{"compound": "Ge2Sb2O9", "space_group": "#15", "method": "hybrid DFT (HSE06)", "calculated E_gap [eV]": 2.7}
{"compound": "SnRu4Ge2Si (2-10)", "space_group": "#1", "method": "DFT (r2SCAN)", "γ_surf [J/m²]": 1.7}
{"compound": "Ga4CuLi3S8", "space_group": "#81", "method": "DFT (r2SCAN)", "crystal density [g/cm3]": 3.30, "energy above the convex hull of competing phases [meV atom⁻¹]": 4, "cohesive energy of the solid [eV per atom]": 3.79}
{"compound": "IrMg2O4", "space_group": "#74", "system": "neutral V(O) defect, O-rich growth conditions", "method": "DFT (r2SCAN)", "ΔEf [eV]": 3.9}